DFT results

Calculations on the reaction O-Ge(OMe)3* + Te(SiMe3)2 → O-Ge(OMe)2(Te(SiMe3))* + SiMe3(OMe) (ligand swap with a co-reactant; following O-H* + Ge(OMe)4 → O-Ge(OMe)3* + MeOH; the grafted Ge is bonded to one O of the surface) on α-cristobalite SiO2(101) with 4.9 single silanols per nm² (1.63 nm² cell) with r²SCAN+rVV10 (remark: so low a frequency is only rough) yield an imaginary wavenumber of the transition state (lower limit) of 60 cm⁻¹.